phonons alone in PBEsol, at 300 K predicts that Ti3B2C2 (R-3m) has an electron mean free path at 300 K of 33.5 nm.